| formula | system | theory | remark | ⁷¹Ga quadrupolar coupling constant C_Q [MHz] |
|---|---|---|---|---|
| a-InGaZnO4 cooled at a rate of 3 × 10¹² K/s | Ga atom (bonded to 4 O; 2.98 Å from the defect) at interstitial H (charge +1; as a hydroxyl; nearest metals Zn at 2.4 Å, In at 2.7 Å, Zn at 2.9 Å, Ga at 3.0 Å and Zn at 3.0 Å) | LAK on r2SCAN geometries | such values missed their lab check; a learned potential made the glass; includes a lasting rearrangement of the glass | -23.3 |